Simulation summary

TiSnGe2Te2 (P4mm, No. 99), +1.2% uniaxial deformation along [001] / DFT-LDA / density of states within about 0.2 eV of the Fermi level 0.440 states/eV per atom / energy relative to the unstrained cell 0.657 meV/atom / uniaxial stress, positive in tension 0.753 GPa
titanium gallium antimonide (Ti2GaSb3) (P-4m2, No. 115) / DFT (PBEsol) / volume 19.7 Å³/atom
TiO2(B), +1.5% uniaxial deformation along [001] / PET-OMAD-S (machine-learned potential) / energy relative to the unstrained cell 1.584 meV/atom / uniaxial stress, positive in tension 2.879 GPa
In4Sb3Bi (P-43m, No. 215) / PBEsol+D3 / lowest optical phonon at the zone centre (negative if imaginary) 28.53 cm⁻¹
InSiS3 (P-31m, No. 162) / rVV10 / hole mass (harmonic mean over directions) 1.327 m_e / shear modulus (Hill average) 17.94 GPa / Young's modulus (Hill average) 46.03 GPa / elastic constant C11 112.1 GPa / elastic constant C12 36.01 GPa / elastic constant C13 10.08 GPa
copper aluminum sulfide (Cu3AlS4) (I-42m, No. 121), uniaxially strained by +2.25% along [001], zero transverse strain / DFT (PBEsol) (remark: without LO-TO splitting) / highest zone-center phonon frequency 412 cm-1
Ga2MgSeSTe2 (P1, No. 1) / r2SCAN meta-GGA (remark: doubtful) / mean electron effective mass 0.24 m_e
titanium carbide (Ti3C2) (R-3c, No. 167) / MACE-MPA-0 (machine-learned potential) / volume 11.9 Å³/atom
Mg6S5 (C2/m) / DFT (PBEsol) / hole mass (harmonic mean over directions) 0.583 m_e / shear modulus (Hill average) 47.01 GPa / Young's modulus (Hill average) 114.1 GPa / Poisson's ratio (Hill average) 0.214 / longitudinal speed of sound in a polycrystal 7.155 km/s
Nb-Ru-Fe compound NbRu2Fe (I4/mmm, No. 139) / r2SCAN meta-GGA / net magnetic moment 1.19 μB/atom
ordered Cd0.8Hg0.2S (I-4, No. 82) / PET-OMAD-S (machine-learned potential) / shear modulus (Hill average) 16.45 GPa / Young's modulus (Hill average) 45.22 GPa / elastic constant C11 77.43 GPa / elastic constant C12 48.19 GPa / elastic constant C13 53.83 GPa / elastic constant C33 71.72 GPa
Ti-Rh compound TiRh4 (I4/mmm, No. 139), in the CrRh4 lattice / DFT-LDA / density of states within about 0.2 eV of the Fermi level 1.106 states/eV per atom
Ru-Pd-Al-Ga compound RuPdAlGa (Pmmm, No. 47) / DFT (PBEsol) / Poisson's ratio (Hill average) 0.311 / longitudinal speed of sound in a polycrystal 5.834 km/s / transverse speed of sound in a polycrystal 3.056 km/s / elastic Debye temperature 426.9 K
CdZnS2 (P-4m2), at 0.5 GPa / PBE0 / computed band gap 3.15 eV
Cs2Na3LiBiAs (Pm) / DFT-LDA / volume 32.6 Å³/atom
lead tantalum oxide (PbTa2O6) (P4/mmm, No. 123) / DFT-LDA / bulk modulus 228 GPa
ordered Sn0.5Ge3.5C (I-4m2, No. 119), under biaxial strain of +1% in the (100) plane / DFT (PBEsol) (remark: doubtful) / density of states within about 0.2 eV of the Fermi level 0.178 states/eV per atom
Zn2CdPBr3 (Pm, No. 6) / GW (G₀W₀@r2SCAN) / computed band gap 3.08 eV
Au-Cu-Zn compound AuCu2Zn (I-4m2, No. 119) / WC / volume 13.3 Å³/atom
As2SSe2 (R-3m, No. 166), under biaxial strain of -1.5% in the (0001) plane / r2SCAN+D3(BJ) / volume 21.6 Å³/atom
Si3C (R3m, No. 160), at 2.5 GPa / r2SCAN meta-GGA (remark: doubtful: the k-mesh, or the interpolation on it, may be too coarse) / density of states within about 0.2 eV of the Fermi level 0.164 states/eV per atom / mean Fermi velocity 6.813 10⁵ m/s / Drude plasma energy (mean over directions) 3.866 eV / Drude plasma energy (in the basal plane) 4.138 eV / Drude plasma energy (along c) 3.256 eV / resistivity times mean free path, ρλ (mean over directions) 24.03 10⁻¹⁶ Ω m²
Sr2RhZn (Amm2) / DFT-LDA (remark: doubtful: it includes the strain energy of another functional's geometry) / formation energy -0.26 eV/atom
zirconium vanadium oxide (ZrV2O) (Cmmm, No. 65) / DFT (PBEsol) / lattice constant a 4.478 Å / lattice constant b 7.912 Å / lattice constant c 2.945 Å / density 6.656 g/cm³ / mean distance to the nearest neighbour 2.082 Å / mean distance from V to its 2 nearest neighbours 2.030 Å
lead mercury zinc sulfide (PbHg2ZnS4) (I-42m, No. 121) / WC / computed band gap 0.73 eV